TiTaSbO6 (space group P-1) / r2SCAN meta-GGA / net magnetization 0.0 μB per atom
monoclinic Ba2Cu2HfSe5 (space group C2/m) / r2SCANh / net magnetization 0.0 μB per atom
cubic ordered Ba0.75Sr0.25O (space group Pm-3m) / r2SCAN meta-GGA / net magnetization 0.0 μB per atom
monoclinic CuAlP2S6 (space group P21/c) / r2SCAN+D4 / net magnetization 0.0 μB per atom
cubic ordered Cd0.75Zn0.25Se (space group P-43m) / HSE06 hybrid DFT / net magnetization 0.0 μB per atom
cubic YHf3N (space group Pm-3m) / r2SCAN meta-GGA / net magnetization 0.0 μB per atom
tetragonal Fe31IrPd32 (space group I4/mmm) / r2SCAN meta-GGA / net magnetization 1.7 μB per atom
hexagonal Zr6CoSn2 (space group P-62m) / r2SCAN meta-GGA / net magnetization 0.0 μB per atom
orthorhombic magnesium pyrosulfate (space group P212121) / r2SCAN meta-GGA / net magnetization 0.0 μB per atom